First-principles data

When BaSrCrTaO6 (F-43m) (at 8 GPa) is calculated with AM05 (remark: not the ground state), the largest local magnetic moment (spin contribution) is 2.532 Bohr magnetons.

When unstrained NiTiO3 (trigonal, R-3) is measured, the ordered moment is 2.2 μB (for Ni, 4.2 K). When ilmenite NiTiO3 (R-3) (-1.5% uniaxial strain along [0001]) is calculated with PBEsol (remark: not the ground state), the largest local magnetic moment (spin contribution) is 1.502 Bohr magnetons, the energy relative to the unstrained structure is 1.426 meV atom⁻¹ and the uniaxial stress (+ tensile, − compressive) is -3.098 GPa.

When HgMn4S2Te3 (R3m, #160) is calculated with MS0 (remark: not the ground state), the largest local magnetic moment (spin contribution) is 4.555 Bohr magnetons.

We ran PBEsol on YMoO4 (C2/c, #15) (remark: doubtful: two programs disagree under PBEsol) and found that its largest local magnetic moment (spin contribution) is 0.500 Bohr magnetons.

We ran OFR2 on In2MnZnF6 (Fm-3m, #225) (-1% isotropic strain within the (110) plane) and found that its largest local magnetic moment (spin contribution) is 4.562 Bohr magnetons.

In experiments on unstrained Sr2MnO4 (K2NiF4 type, I4/mmm), the ordered moment is 2.42 μB (for Mn, along c, neutron diffraction). We ran HSE06 on Ruddlesden-Popper Sr2MnO4 (+2.4% isotropic strain within the (100) plane) (remark: not the ground state) and found that its largest local magnetic moment (spin contribution) is 2.668 Bohr magnetons, its energy relative to the unstrained structure is 12.33 meV atom⁻¹ and its mean in-plane stress σ∥ (positive = tensile) is 6.128 GPa.

We ran r²SCAN+rVV10 on Cu2MnSiSe4 (I-42m, #121) (-0.8% isotropic strain within the (001) plane) and found that its largest local magnetic moment (spin contribution) is 4.389 Bohr magnetons, its energy relative to the unstrained structure is 0.707 meV atom⁻¹ and its mean in-plane stress σ∥ (positive = tensile) is -0.659 GPa.

When MnSnF6 (R-3, #148) is calculated with PBEsol (remark: not the ground state), the largest local magnetic moment (spin contribution) is 4.318 Bohr magnetons.

When AgFe2IO6 (R3, #146) is calculated with MVS, the largest local magnetic moment (spin contribution) is 4.004 Bohr magnetons.

We ran EV93 on NaMoTl2F6 (Fm-3m, #225) (+1% isotropic strain within the (111) plane) and found that its largest local magnetic moment (spin contribution) is 2.608 Bohr magnetons.

We ran r²SCAN+SOC on FeIr7 (Fm-3m, #225) (remark: not the ground state) and found that its largest local magnetic moment (spin contribution) is 3.426 Bohr magnetons and its magnitude of the largest atomic orbital magnetic moment is 0.080 Bohr magnetons.

We ran DD-RSH-CAM on Gd2Si2O7 (C2/m) (-0.75% biaxial strain in the (100) plane) and found that its largest local magnetic moment (spin contribution) is 6.979 Bohr magnetons.